DFT results

ordered NiSi0.75Ge0.25 [Pm] was studied in PBEsol, where its mean density of states in a window of roughly ±0.4 eV centred on EF equals 0.299 states/eV per atom.

Ta2NbCrP4 [Pmm2] (1/1 superlattice) was studied in PBE, where its mean density of states in a window of roughly ±0.4 eV centred on EF equals 0.408 states/eV per atom.